Formula, Case, Theory, Remark, Quadrupole coupling eQVzz/h of ³⁵Cl [MHz]
α-alumina, "(Cl_O–Si_Al) defect complex, charge -1, spin 1/2, about C1 symmetry, nucleus: Cl with 3 Al at 2.13 to 2.22 Å, part of the defect, 2.71 Å from the atom with the most spin", DD-PBE0 on HSE06 geometries, "the sign means little, as η is near 1", 16.2